We ran PBEsol on Cd$_3$Be$_3$SeTe$_5$ (P3m1, No. 156) and found that its calculated band gap is 0.78 eV. We ran BEEF-vdW on AlRuY (P$\bar{6}$m2, No. 187) and found that its volume is 19.9 Å³/atom. When LaIn2HgSi (I4mm) is calculated with HSE06, the volume is 24.9 Å³/atom. We ran HSE06 on PtS (P4$_2$/m, No. 84) (+1.5% (001) biaxial strain) (remark: without LO-TO splitting) and found that its highest zone-center phonon is 447 cm-1.